First-principles data

Compound & Symmetry & System & Functional & Result \\
\hline
barium strontium zirconium oxide (BaSrZr2O6) & R3 & - & r²SCAN & static ε_r 14.2 \\
intermetallic W2Nb & Cmcm & ε_biax = +1.2% in the (100) plane & PBEsol & lowest optical-branch frequency at the BZ center (negative for an imaginary mode) 122.7 1/cm \\